Calculated properties

Calculations on ScBi2S4Cl (C2/m) with PBEsol (remark: doubtful: it relaxed to a cell whose proportions differ from the given one's by over 8%) yield a transverse sound velocity vt of the polycrystalline aggregate of 2.327 km/s and a Debye temperature from elastic constants of 273.5 K.
Calculations on Sn2OFBr (Cmme) with PBEsol yield a transverse sound velocity vt of the polycrystalline aggregate of 1.716 km/s and a Debye temperature from elastic constants of 211.8 K.
Calculations on ordered Ti4InN2Se0.5S0.5 (Imm2) with PET-OMAD-S (machine-learned potential) yield a transverse sound velocity vt of the polycrystalline aggregate of 3.821 km/s and a Debye temperature from elastic constants of 534.3 K.
With MACE-MPA-0 (machine-learned potential), we obtain for Ti2VNb2Cr2 (C2/m) a transverse sound velocity vt of the polycrystalline aggregate of 1.997 km/s and a Debye temperature from elastic constants of 271.9 K.
Calculations on La5Y3Bi4As2Te2 (Cm) with MACE-MPA-0 (machine-learned potential) yield a transverse sound velocity vt of the polycrystalline aggregate of 2.085 km/s and a Debye temperature from elastic constants of 216.2 K.
Calculations on Ag6Ni2RhAu3 (Cmmm) with PET-OMat-S (machine-learned potential) yield a transverse sound velocity vt of the polycrystalline aggregate of 1.623 km/s and a Debye temperature from elastic constants of 214.8 K.
With PET-OMat-S (machine-learned potential), we obtain for CuRh5Al9 (R3) a transverse sound velocity vt of the polycrystalline aggregate of 3.076 km/s and a Debye temperature from elastic constants of 410.7 K.
With PBEsol, we obtain for ordered In0.75Ga0.25Sb0.25As0.75 (Pm) a transverse sound velocity vt of the polycrystalline aggregate of 1.897 km/s and a Debye temperature from elastic constants of 206.3 K.
Calculations on BaSrCuAsO (Pm) with r2SCAN yield a transverse sound velocity vt of the polycrystalline aggregate of 2.454 km/s and a Debye temperature from elastic constants of 286.1 K.
With PBEsol, we obtain for Sn2Si5C (Cm) a transverse sound velocity vt of the polycrystalline aggregate of 3.595 km/s and a Debye temperature from elastic constants of 437.6 K.
With EAM (force field), we obtain for Ti3MoAlCo (Amm2) a transverse sound velocity vt of the polycrystalline aggregate of 2.447 km/s and a Debye temperature from elastic constants of 324.3 K.
With r2SCAN, we obtain for Pd3PtSi4 (Pm) a transverse sound velocity vt of the polycrystalline aggregate of 2.906 km/s and a Debye temperature from elastic constants of 393.6 K.
Calculations on V6CrOs3Ru2 (Immm) with PET-OMat-S (machine-learned potential) yield a transverse sound velocity vt of the polycrystalline aggregate of 3.049 km/s and a Debye temperature from elastic constants of 426.8 K.
Calculations on ordered Hf1.5Zr0.5Pt2AlBi (C2) with PET-MAD-S 1.6 (machine-learned potential) yield a transverse sound velocity vt of the polycrystalline aggregate of 1.979 km/s and a Debye temperature from elastic constants of 238.8 K.
With r2SCAN, we obtain for Nb2CN (Imm2) a transverse sound velocity vt of the polycrystalline aggregate of 4.740 km/s and a Debye temperature from elastic constants of 701.2 K.
Calculations on Cr3WB4 (Pc) with SevenNet-0 (machine-learned potential) yield a transverse sound velocity vt of the polycrystalline aggregate of 3.115 km/s and a Debye temperature from elastic constants of 502.5 K.
Calculations on ordered Cd0.75Hg0.25S0.5Se0.25Te0.25 (Amm2) with PET-OMat-S (machine-learned potential) yield a transverse sound velocity vt of the polycrystalline aggregate of 1.552 km/s and a Debye temperature from elastic constants of 167.9 K.
With PET-OMat-S (machine-learned potential), we obtain for LaCeIr2Ga6 (Amm2) a transverse sound velocity vt of the polycrystalline aggregate of 1.545 km/s and a Debye temperature from elastic constants of 191.5 K.
Calculations on Pd4SnPb (Pmn21) with PET-MAD-S 1.6 (machine-learned potential) yield a transverse sound velocity vt of the polycrystalline aggregate of 1.357 km/s and a Debye temperature from elastic constants of 176.4 K.
Calculations on Ta3Ti3WCo5 (Imm2) with EAM (force field) yield a transverse sound velocity vt of the polycrystalline aggregate of 1.843 km/s and a Debye temperature from elastic constants of 253.1 K.
With PET-MAD-S 1.6 (machine-learned potential), we obtain for Cs4Li3AgTi2Te8 (C2) a transverse sound velocity vt of the polycrystalline aggregate of 1.291 km/s and a Debye temperature from elastic constants of 129.2 K.
With PET-OMAD-S (machine-learned potential), we obtain for Cd5HgS3TeSe2 (Cm) a transverse sound velocity vt of the polycrystalline aggregate of 1.610 km/s and a Debye temperature from elastic constants of 179.3 K.
Calculations on Ag2Ga2S3O (C2) with SevenNet-l3i5 (machine-learned potential) yield a transverse sound velocity vt of the polycrystalline aggregate of 1.826 km/s and a Debye temperature from elastic constants of 226.3 K.
With PET-MAD-S 1.6 (machine-learned potential), we obtain for Al2TeSSe (Cc) a transverse sound velocity vt of the polycrystalline aggregate of 2.205 km/s and a Debye temperature from elastic constants of 237.5 K.